Calculated properties

| Formula | Case | Theory | Remark | Result |
|---|---|---|---|---|
| P at the Σ3 (110) twist grain boundary in bcc Mo | one solute atom per 0.84 nm² | RPBE | only its sign in r2SCAN was checked against measurements | Δ(2γ_int) per solute atom in the Rice-Wang model, solute in the as-cleaved position (negative = embrittling) -1.47 eV |
| oxygen at the [1-10] tilt Σ11 (113) symmetric coincidence-site-lattice grain boundary in FCC Cu | 1 solute atom per 0.85 nm² | DFT (PBEsol) | only its sign in r2SCAN was checked against measurements | Rice-Wang change in work of separation per solute atom, solute at its most stable site on either fracture surface (negative if embrittling) -1.33 eV |
| Mo solute atom at the [0001]-tilt Σ7 (21-30) symmetric GB in hexagonal close-packed Ru | 1 solute atom per 0.61 nm² | DFT (r2SCAN) | only its sign was checked against measurements; the host has moments that may be an artifact | Δ(2γ_int) per solute atom in the Rice-Wang model, solute in the as-cleaved position (negative = embrittling) 0.32 eV; change in ideal work of separation per area, solute remaining where cleavage leaves it 0.08 J m-2 |
| NiAl (CsCl prototype), Σ5 (310)[001] symmetric tilt GB, Co on Ni site | 1 solute atom per 0.78 nm² | DFT (PBEsol) | not checked against measurements | Rice-Wang change in work of separation per solute atom, solute at its most stable site on either fracture surface (negative if embrittling) 0.07 eV |
| Cl at the coincidence interface of Cu(001) with TiN(001) | one solute atom per 0.83 nm², matched at 13:9 surface cells, rotated by 33.7°, TiN strained by 1.5% and 1.5% | DFT (PBEsol) | the same calculation in r2SCAN missed its lab check; an idealized interface, with no sites tried inside the TiN; a lower, rearranged form on a fracture surface isn't counted; a lower, rearranged form isn't counted | Rice-Wang ΔW_sep per solute, solute retained on the cleaved TiN surface (< 0 embrittling) -2.22 eV |
| Ru at the coincidence interface of Cu(111) with N-terminated wurtzite AlN(000-1) | one solute atom per 0.72 nm², matched at 13:9 surface cells, rotated by 13.9°, AlN strained by -2.2% and -2.2% | RPBE | the same calculation in r2SCAN missed its lab check; an idealized interface, with no sites tried inside the AlN; the fracture surfaces are metastable; a lower, rearranged form isn't counted; the conductor would break within itself first; includes a transfer of charge that parted faces wouldn't have | Rice-Wang ΔW_sep per solute, solute retained on the cleaved AlN surface (< 0 embrittling) -0.52 eV |
| Al solute atom in the Σ9 (114)/[1-10] symmetric tilt GB of face-centred cubic Ir | 1 solute atom per 1.25 nm² | DFT (PBEsol) | only its sign in r2SCAN was checked against measurements; the parted cell's thin grains changed as it relaxed | Rice-Wang change in work of separation per solute atom, solute at its most stable site on either fracture surface (negative if embrittling) -0.36 eV |
| Al at the Σ9 (221)[1-10] symmetric tilt grain boundary in fcc Rh | one solute atom per 0.87 nm² | DFT (PBEsol) | only its sign in r2SCAN was checked against measurements | Rice-Wang change in work of separation per solute atom, solute at its most stable site on either fracture surface (negative if embrittling) -0.44 eV |
| Al_Si substitutional defect at the (110) twin boundary in MnP-type NiSi | 1 solute atom per 0.68 nm² | DFT (r2SCAN) | not checked against measurements; the fracture surfaces are metastable | Δ(2γ_int) per solute atom in the Rice-Wang model, solute in the as-cleaved position (negative = embrittling) 0.42 eV; change in ideal work of separation per area, solute remaining where cleavage leaves it 0.10 J m-2; free surface segregation energy E_seg (bulk NiSi substitutional reference, solute not moved from its as-cleaved site, exothermic negative) 0.09 eV |
| interstitial O at a Σ5 (210)[001] symmetric tilt grain boundary in C1-structured NiSi2 | 1 solute atom per 1.30 nm² | RPBE | not checked against measurements; the cut leaves faces that lie above the crystal's plain ones | Δ(2γ_int) per solute atom in the Rice-Wang model, solute in the as-cleaved position (negative = embrittling) -0.45 eV |
| C dopant at the coincidence-site-lattice interface between Cu(111) and two stacked graphene sheets | interfacial area of 0.66 nm² per solute, 12:13 surface-cell matching, rotated 16.1°, strains of -1.5% and -1.5% applied to the graphene | r²SCAN+rVV10 | the same calculation in r2SCAN missed its lab check; an idealized interface, with no sites tried inside the graphene; may not be fully relaxed | free-surface minus interface segregation energy per solute atom (Rice-Wang, negative = embrittling), with the solute on the Cu fracture surface -0.03 eV; change in work of separation per unit area (solute on the Cu fracture surface) -0.01 J m-2 |
| N at an interstitial site of the Σ5 (310)[001] symmetrical tilt boundary in CsCl-structured RhAl | 1 solute atom per 0.84 nm² | DFT (PBEsol) | not checked against measurements | Rice-Wang change in work of separation per solute atom, solute at its most stable site on either fracture surface (negative if embrittling) -0.30 eV |